First-principles data

r²SCAN run on La2Mn3Sn5 (Ibam) finished: states at Fermi level with spin-orbit coupling = 0.51 per eV per atom
r2SCAN+rVV10 run on La2YSb3 (P-3m1) finished: states at Fermi level with spin-orbit coupling = 0.11 per eV per atom
r2SCAN+rVV10 run on Y3PdTe2 (C2/m) finished: states at Fermi level with spin-orbit coupling = 0.56 per eV per atom
r²SCAN run on Mg2Ir2Al3 (C2/m) finished: states at Fermi level with spin-orbit coupling = 0.39 per eV per atom, cohesive energy with spin-orbit coupling = 4.49 eV/atom
r2SCAN+rVV10 run on Hf5Bi4 (I4/m) finished: states at Fermi level with spin-orbit coupling = 0.83 per eV per atom
r²SCAN run on Ba2ScSnO6 (Fm-3m) finished: states at Fermi level with spin-orbit coupling = 0.54 per eV per atom
r2SCAN+rVV10 run on CaY2Te3 (Immm) finished: states at Fermi level with spin-orbit coupling = 0.44 per eV per atom
r²SCAN run on Hf2NiGeSi (C2/m) finished: states at Fermi level with spin-orbit coupling = 0.55 per eV per atom